[r²SCAN] Sn2BaO3 (space group #29), point defect N_O (site 2 of 3), on 1 of 12 sublattice sites: substitution energy E_sub = 4.2 eV